Computed values

BaIn₃Bi [I4mm] / r2SCAN+rVV10 / L*: 82 / redness (a*): 1 / CIELAB b*: 1 / C* (CIELAB color): 2
C₁₂H₂₃NO₄ [Cc] / r2SCAN+rVV10 / hole effective mass at 10° from the normal to the ab plane: 16 m_0 / hole effective mass along [010]: 33 m_0